{"compound": "tetragonal SrAuIn2Ge", "space_group": "I4mm", "method": "r²SCAN", "phonon energy below which half of the resistivity at 77 K lies [meV]": 7.6}
{"compound": "rhombohedral KAsF6", "space_group": "R-3", "system": "free carriers (electrons)", "method": "r2SCAN+SOC", "highest power factor over relaxation time (300 K) [×10¹⁰ W/(m K² s)]": 3.8, "highest power factor over relaxation time (600 K) [×10¹⁰ W/(m K² s)]": 10, "highest power factor over relaxation time (900 K) [×10¹⁰ W/(m K² s)]": 17}